[ωB97X-D3(BJ)] gaseous Ir(MeCp)(CO)2, name: dicarbonyl(methylcyclopentadienyl)iridium: zero-point energy = 3.549 eV
[ωB97X-D3(BJ)] gaseous GaMe(NHMe)⁺, singlet, cation of: methyl(methylamido)gallium: zero-point energy = 2.476 eV
[ωB97X-D3(BJ)] gaseous AsCl2, name: arsenic dichloride: zero-point energy = 0.064 eV
[ωB97X-D3(BJ)] gaseous IrF(CO)⁻, doublet, anion of: carbonylfluoroiridium: zero-point energy = 0.278 eV, lowest harmonic wavenumber = 107 cm-1, highest harmonic wavenumber = 1974 cm-1
[ωB97X-D3(BJ)] gaseous SnClI⁺, doublet, cation of: chloroiodotin: zero-point energy = 0.040 eV
[ωB97X-D3(BJ)] gaseous Co(C2H4)2⁺, triplet, cation of: bis(ethylene)cobalt: zero-point energy = 2.915 eV
[ωB97X-D3(BJ)] gaseous GeH2(SMe2)⁺, doublet, cation of: (dimethyl sulfide)dihydridogermanium: zero-point energy = 2.533 eV
[ωB97X-D3(BJ)] gaseous Al(OH2)⁻, singlet, rearranged, anion of: aquaaluminium: zero-point energy = 0.491 eV
[ωB97X-D3(BJ)] gaseous SiH3(NMe2)⁺, doublet, cation of: (dimethylamino)silane: zero-point energy = 2.896 eV
[ωB97X-D3(BJ)] gaseous 1,3-C4H6, name: 1,3-butadiene: zero-point energy = 2.336 eV
[ωB97X-D3(BJ)] gaseous TaEtCl2⁺, doublet, rearranged, cation of: dichloro(ethyl)tantalum: zero-point energy = 1.801 eV
[ωB97X-D3(BJ)] gaseous IrFCl3, name: trichlorofluoroiridium: zero-point energy = 0.164 eV, lowest harmonic wavenumber = 24 cm-1, highest harmonic wavenumber = 658 cm-1